Simulation summary

## NiSn6Bi (C2/m), (110) surface, 10.3 Å film
LDA results
remark: doubtful: it includes the strain energy of another functional's geometry
surface energy σ: 0.64 J/m²

## orthorhombic Cu3Ag7 (Amm2, #38)
PET-OMAD-S (machine-learned potential) results
E_form: 0.06 eV atom⁻¹

## tetragonal Ni2UP2 (I4/mmm, #139), substitutional Pd impurity at the Ni site, 1 in 10
GGA-PBEsol results
electronic DOS in a window of about ±0.4 eV centered on the Fermi energy: 1.330 states/eV per atom
spin polarization near the Fermi level: 40.88 %
net spin magnetic moment per cell: 8.223 Bohr magnetons
maximum local spin moment: 1.378 Bohr magnetons

## La2CuZn4Al3 (P-4m2), neutral Zn vacancy (site 3 of 3), 30-atom cell, from the pure elements
GGA-PBEsol results
defect formation enthalpy ΔHf: 1.19 eV

## PdAuSn (I4mm), (110) surface, 10.0 Å film
r²SCAN results
workfunction: 4.63 eV

## rhombohedral Al2Ga5As6Sb (R3m, #160), neutral Sb self-interstitial, 42-atom cell
SCAN+rVV10 results
remark: doubtful: the moment doesn't fit the electron count, so bands are partly filled on this k-mesh
calculated gap between the highest occupied and lowest unoccupied levels: 0.000 eV

## tetragonal MnScSi(100) surface (P4/nmm, #129), 3.7 Å film
r²SCAN results
calculated bandgap energy: 0.00 eV

## RhGe4 (P3121), In substituting for Ge (site 1 of 3), 1 in 24
r²SCAN results
electronic DOS in a window of about ±0.4 eV centered on the Fermi energy: 0.246 states/eV per atom

## 2H-NbS2 (P63/mmc, #194), substitutional Sc impurity at the Nb site, 25% Sc
HSE06+D3(BJ) results
electronic DOS in a window of about ±0.4 eV centered on the Fermi energy: 0.522 states/eV per atom

## orthorhombic InZr5(010) surface (Cmmm, #65), 20.4 Å film
GGA-PBEsol results
workfunction: 4.03 eV

## In3GaAl2P6 (Pm), neutral Ga-on-Al antisite (site 1 of 2), 24-atom cell, from the pure elements
GGA-PBEsol results
defect formation enthalpy ΔHf: 0.37 eV

## orthorhombic Al2In2PSb3 (Cmm2, #35)
evGW0@PBEsol results
calculated bandgap energy: 0.73 eV

## TaPd14Cu (P4/mmm), neutral Pd vacancy (site 3 of 5), 32-atom cell, from the pure elements
PET-OMat-S (machine-learned potential) results
defect formation enthalpy ΔHf: 1.41 eV

## Ti3Ga (Pm-3m), (111) surface, 9.2 Å film
r²SCAN results
electronic DOS in a window of about ±0.2 eV centered on the Fermi energy: 1.315 states/eV per atom

## orthorhombic HfEuS3(001) surface (Pnma, #62), 12.9 Å film
r²SCAN results
E_vac − E_VBM: 4.20 eV

## trigonal Cu2LaSrAs2 (P-3m1, #164)
PET-MAD-S 1.6 (machine-learned potential) results
softest optical mode frequency at q = 0 (negative if unstable): 82.25 1/cm